Computed values

At the ωB97X-D3(BJ) level, gaseous PCl3⁻ (doublet, anion of: phosphorus trichloride) shows a harmonic wavenumber (mode 1 of 6 in ascending order) of 22 cm-1, a harmonic wavenumber (mode 2 of 6 in ascending order) of 146 cm-1, a harmonic wavenumber (mode 3 of 6 in ascending order) of 174 cm-1, a harmonic wavenumber (mode 4 of 6 in ascending order) of 232 cm-1, a harmonic wavenumber (mode 5 of 6 in ascending order) of 238 cm-1 and a harmonic wavenumber (mode 6 of 6 in ascending order) of 506 cm-1.